r²SCAN+U shifted to the HSE06 gap predicts that monoclinic ZnV$_{3}$O(PO$_{4}$)$_{3}$ (P2$_{1}$) has a 589 nm refractive index for polarization 28° off the c-axis of 1.82, a refractive index at 589 nm for light polarized at 39° to a of 1.96 and a refractive index for 589 nm light polarised parallel to the b-axis of 2.03.
DFT-r2SCAN gives tetragonal La$_{2}$Pd$_{4}$InGe$_{3}$ (P$\bar{4}$m2) an imaginary part of the interband dielectric function at 0.5 eV of 72, an imaginary part of the interband dielectric function at 0.75 eV of 40, an imaginary part of the interband dielectric function at 1 eV of 24, an imaginary part of the interband dielectric function at 1.25 eV of 17, an imaginary part of the interband dielectric function at 1.5 eV of 15 and an imaginary part of the interband dielectric function at 2 eV of 14.
r²SCAN+rVV10 predicts that monoclinic RbKAsH (Cm) has a per-atom electron population of the occupied Rb(4p) states of 6.0, a barycentre of the filled part of the Rb 4p band referenced to the valence band edge E$_{v}$ of -11.51 eV, a per-atom electron population of the occupied K(3p) states of 6.0, a barycentre of the filled part of the K 3p band referenced to the valence band edge E$_{v}$ of -14.39 eV, a per-atom electron population of the occupied As(4s) states of 1.7 and a barycentre of the filled part of the As 4s band referenced to the valence band edge E$_{v}$ of -9.08 eV.
r²SCAN shifted to the HSE06 gap gives triclinic Cu$_{4}$O(SeO$_{3}$)$_{3}$ (P$\bar{1}$) a refractive index at 589 nm in a direction 49° from the b axis of 1.96, a refractive index at 589 nm for light polarized at 28° to a of 1.99 and a 589 nm refractive index for polarization 31° off the c-axis of 2.05.
DFT-HSE06 gives monoclinic Cu$_{3}$In$_{2}$(PO$_{4}$)$_{4}$ (P2$_{1}$/c) a theoretical VBM–CBM gap of 3.74 eV.
DFT-r2SCAN gives rhombohedral Ti$_{2}$MnPtSb$_{2}$ (R3m) a theoretical VBM–CBM gap of 0.00 eV.
DFT-r2SCAN predicts that monoclinic Gd$_{2}$Ti$_{4}$O$_{11}$ (C2/c) has a net spin moment of 0.00 μ_B/atom.
DFT-r2SCAN predicts that hexagonal MgPdAg (P6$_{3}$/mmc) has a λ at the reflectance dip of 490 nm and a dip reflectivity R$_{dip}$ of 47 %.